Mg3BaGe2 [C2/m]; r2SCAN (remark: metallic, and in good metals electrons carry most of the heat); B/G: 1.38; compressional wave velocity: 4.70 km s⁻¹; shear wave velocity: 2.85 km s⁻¹; vm: 3.15 km s⁻¹; Debye temperature: 323 K; minimum lattice contribution to the thermal conductivity: 0.69 W m-1 K-1
CuPdSrP2 [I-4m2]; r2SCAN (remark: metallic, and in good metals electrons carry most of the heat); B/G: 1.88; compressional wave velocity: 5.32 km s⁻¹; shear wave velocity: 2.97 km s⁻¹; vm: 3.31 km s⁻¹; Debye temperature: 382 K; minimum lattice contribution to the thermal conductivity: 0.94 W m-1 K-1